First-principles data

Formula; System; Theory; Result
α-cristobalite SiO2(101) with 2.4 OSiMe3 and 2.4 OH per nm²; etch step (*O)Si(CH3)3 + HI(g) → (*O)SiI(CH3)2 + CH4(g) (HI replacing CH3), 1.63 nm² cell; r2SCAN+rVV10; "silicon-iodine distance in the transition-state geometry, for the bond that forms 3.30 Å; carbon-hydrogen distance in the transition-state geometry, for the bond that forms 1.16 Å; I-H separation at the saddle point (bond broken in the reaction) 2.42 Å; Si-C separation at the saddle point (bond broken in the reaction) 2.35 Å; minimum possible magnitude of the TS imaginary frequency 89 cm⁻¹"
Si(100) (2×1) reconstructed surface with every dimer atom capped by one H; reaction Si-H* + SiH2I2 → Si-I* + SiH3I, 1.18 nm² periodic slab model; r2SCAN+rVV10; "Si–I separation at the saddle point for the bond that forms 3.32 Å; Si–H separation at the saddle point for the bond that forms 1.57 Å; dTS(Si–H) of the bond cleaved in the reaction 1.74 Å; dTS(Si–I) of the bond cleaved in the reaction 2.94 Å; lower bound on ν_imag of the transition state 86 cm⁻¹; zero-point energy correction to the transition-state energy relative to the separated reactants -0.03 eV"